DFT results

[ωB97M-V without VV10//ωB97X-D3(BJ)] gaseous MoF5(NH2), name: amidopentafluoromolybdenum (remark: not checked against measurements): average static electronic dipole polarizability = 8.72 Å³
[ωB97M-V without VV10//ωB97X-D3(BJ)] gaseous MoCl4(OiPr), name: tetrachloro(isopropoxo)molybdenum (remark: not checked against measurements): average static electronic dipole polarizability = 22.2 Å³
[ωB97M-V without VV10//ωB97X-D3(BJ)] gaseous HfCl2(OiPr), name: dichloro(isopropoxo)hafnium (remark: not checked against measurements): average static electronic dipole polarizability = 17.3 Å³
[ωB97M-V without VV10//ωB97X-D3(BJ)] gaseous InCl3(NMe3), name: trichloro(trimethylamine)indium (remark: not checked against measurements): average static electronic dipole polarizability = 18.2 Å³
[ωB97M-V without VV10//ωB97X-D3(BJ)] gaseous Ge(SH)4, name: tetrakis(sulfanyl)germane (remark: not checked against measurements): average static electronic dipole polarizability = 17.6 Å³
[ωB97M-V without VV10//ωB97X-D3(BJ)] gaseous TaI4, name: tantalum tetraiodide (remark: not checked against measurements): average static electronic dipole polarizability = 28.5 Å³
[ωB97M-V without VV10//ωB97X-D3(BJ)] gaseous Sb(CF3)2, name: bis(trifluoromethyl)antimony (remark: not checked against measurements): average static electronic dipole polarizability = 10.7 Å³
[ωB97M-V without VV10//ωB97X-D3(BJ)] gaseous B(CF3)3, name: tris(trifluoromethyl)borane (remark: not checked against measurements): average static electronic dipole polarizability = 8.76 Å³
[ωB97M-V without VV10//ωB97X-D3(BJ)] gaseous ZnMe(nBu), name: butyl(methyl)zinc (remark: not checked against measurements): average static electronic dipole polarizability = 13.5 Å³
[ωB97M-V without VV10//ωB97X-D3(BJ)] gaseous ScCl3(C2H4), name: trichloro(ethylene)scandium (remark: not checked against measurements): average static electronic dipole polarizability = 14.9 Å³
[ωB97M-V without VV10//ωB97X-D3(BJ)] gaseous SiH(OMe), name: hydrido(methoxo)silicon (remark: not checked against measurements): average static electronic dipole polarizability = 7.43 Å³
[ωB97M-V without VV10//ωB97X-D3(BJ)] gaseous Rh(OMe)2, name: dimethoxorhodium (remark: not checked against measurements): average static electronic dipole polarizability = 10.3 Å³